Computed values

## Rb2Cu2TiS4 (P42/mcm, no. 132)
r²SCAN results
density ρ: 3.79 g/cm3
energy relative to competing phases: -79 meV/atom
cohesive energy: 4.11 eV per atom